Calculated properties

A randomly mixed alloy of Ni₀.₇₅Mg₀.₂₅O [Fm3̄m] was studied in r²SCAN+U, where its site-averaged size of the atomic-sphere spin moment on nickel equals 1.67 μ_B.